## tetragonal rubidium tantalum niobium oxide (Rb₂TaNbO₆) (P4/mmm, No. 123)
DFT (PBE) results
density: 6.663 g/cc
average nearest-neighbor distance: 2.202 Å
lattice parameter along the a axis: 4.069 Å
cell length c: 8.139 Å
average distance from the Rb site to its 12 nearest neighbors: 2.877 Å

## tetragonal V₆Cu₂CO (P4/mmm, No. 123)
DFT (PBE) results
density: 6.304 g/cc
average nearest-neighbor distance: 2.125 Å
lattice parameter along the a axis: 3.932 Å
cell length c: 7.847 Å
average distance from the V site to its 2 nearest neighbors: 1.965 Å